DFT results

fluorinated monoclinic ZrO2(-111), with 18.0 F per nm², reaction Zr(HCOO)2* + 2 F* → Zr vacancy + ZrF2(HCOO)2(g) at a top Zr atom (originally bonded to 6 F; already out on the surface, 6.4 Å from its lattice site), in a rebuilt form of the surface, 1.33 nm² cell by RPBE//r²SCAN+rVV10 (remark: not checked against measurements; includes a rearrangement of the surface; the surface has many rebuilt forms, and lower ones may exist; the surface is metastable, as it has a lower form) → energy to desorb the etch product 0.22 eV